Calculated properties

Formula, Space group, Case, Method, Remark, Result, measured
Ti2VC, P63/mmc, "(11-20) surface, 4.4 Å film", DFT (PBEsol), -, workfunction 3.56 eV, -
Ga₂Pd₂ScLa, -, "(10-10) thin film, t ≈ 12 Å, outermost Ga atoms replaced with Zn", DFT (PBEsol), -, average nearest-neighbor distance 2.669 Å; z_max − z_min of the atomic positions 10.29 Å; substituent–host NN distance in the slab 2.530 Å, -
MoWNbTa, P4mm, "(110) face, 6.8 Å thick layer", TM, -, workfunction 4.77 eV, -
In₄TeSe₂S, -, two-dimensional (2D) nanosheet, hybrid DFT (HSE06), -, heat of formation -0.58 eV/atom, -
Zr2Zn3, P4/mbm, "neutral Zn vacancy (9-fold site), 30-atom cell", DFT (r2SCAN), -, average DOS within approximately ±0.4 eV of the Fermi level 0.526 states/eV per atom, -
B1 ZnO, -, -, mBJ, -, theoretical widest gap in the density of states around E_F 2.825 eV; theoretical occupied-unoccupied gap 2.825 eV, "ZnO (phase not stated): band gap 3.4 eV (bulk, experimental value)"
Sc4ZrPd5, P4/mmm, -, DFT (r2SCAN), -, heat of formation -0.85 eV/atom, -
Ga₃Co₄Hf₂, C2/m, -, PET-OMat-S (machine-learned potential), -, K_0 143 GPa, -
Cu₃AgPd₂, P4/mmm, -, TM, doubtful: it includes the strain energy of another functional's geometry, heat of formation -0.06 eV/atom, -
Mg₂CaAsSb, P3m1, "(11-20) face, 9.0 Å thick layer", hybrid DFT (HSE06), -, surface energy γ 0.71 J m⁻², -
NiAs-type ZrTe, P6₃/mmc, -, DFT (LDA), -, average DOS within approximately ±0.4 eV of the Fermi level 0.493 states/eV per atom, -
Al₅Fe, I4/mcm, "In substitutional on Al (2-fold site), 1 in every 40 substituted", vdW-DF2, -, average DOS within approximately ±0.4 eV of the Fermi level 0.601 states/eV per atom, -
La2GdAl3F18, Immm, -, DFT (PBEsol), -, density ρ 3.465 g cm⁻³; average nearest-neighbor distance 1.870 Å; cell parameter a 5.781 Å; lattice parameter b 8.184 Å; cell length c 17.38 Å; average distance between La and its 6 nearest neighbours 2.306 Å, -
RbCs₃Te₂Cl₈Br₄, P-4m2, -, DFT (r2SCAN), -, theoretical E_g 2.44 eV, -
MoRh₂O₆, P4₂/mnm, "(001) face, 4.5 Å thick layer", hybrid DFT (HSE06), doubtful, E_vac − E_CBM 4.31 eV, -
YAuSi, P63mc, "(11-20) surface, 10.6 Å film", DFT (r2SCAN), -, average DOS within approximately ±0.2 eV of the Fermi level 0.293 states/eV per atom, -
Ba3RuPd4Au4, P2, -, DFT (PBEsol), -, mean atomic volume 20.6 Å³ per atom, -
B₄PAs₂Sb, Pmm2, "neutral As-on-Sb antisite, cell size N_atoms = 32", hybrid DFT (HSE06), -, theoretical widest gap in the density of states around E_F 1.382 eV; theoretical occupied-unoccupied gap 1.382 eV, -
In₂S₂Se, R-3m, "two-dimensional (2D) nanosheet, 1-layer", DFT (LDA), -, harmonic average of the effective mass of holes over crystal directions 0.563 m_e, -
TiS₂, I4₁/amd, "Ga substitutional on Ti, 1 in every 8 substituted", vdW-DF-cx, doubtful: it includes the strain energy of another functional's geometry, substitution energy E_sub 3.52 eV, -
SrNa₂O₂, P-3m1, "(11-20) face, 7.5 Å thick layer", hybrid DFT (HSE06), -, E_vac − E_CBM 1.32 eV, -
PdPt₄Ru, P4/mmm, "(110) face, 3.9 Å thick layer", hybrid DFT (HSE06), doubtful: it includes the strain energy of another functional's geometry, surface energy γ 2.13 J m⁻², -
V₃Mg₂O₈, C2/m, -, HISS, -, theoretical E_g 2.74 eV, -
TaCoAl5, P4/mmm, "Ir substituting for Co, 1 in 4", vdW-DF-cx, doubtful: it includes the strain energy of another functional's geometry, substitution energy E_sub -0.61 eV, -
MoTiHf₂N₂, Amm2, "(010) face, 11.2 Å thick layer", hybrid DFT (HSE06), doubtful: it includes the strain energy of another functional's geometry, surface energy γ 2.61 J m⁻², -
rocksalt ScSe, Fm-3m, "Te substitutional on Se, 1 in every 16 substituted", hybrid DFT (HSE06), -, average DOS within approximately ±0.4 eV of the Fermi level 0.512 states/eV per atom, -
Ga₂CuAu₄Sr, R-3m, "Ag substitutional on Cu, 1 in every 4 substituted", DFT (PBEsol), -, substitution energy E_sub 0.32 eV, -
Mn3CdGe2, P6/mmm, -, HISS, -, magnetic moment per atom 1.94 μB per atom, -
Zr₂Y₃CaN₆, C2/m, -, DFT (PBEsol), -, heat of formation -1.79 eV/atom, -
Ti2NbGe2, P4/mbm, -, DFT (LDA), doubtful: it includes the strain energy of another functional's geometry, heat of formation -0.70 eV/atom, -
AsNbO₄, P-1, -, DFT (LDA), -, m_e* 2.22 m_e, -
Zr₅HfP₂As₂, Cm, -, PET-OMat-S (machine-learned potential), -, mean atomic volume 20.2 Å³ per atom, -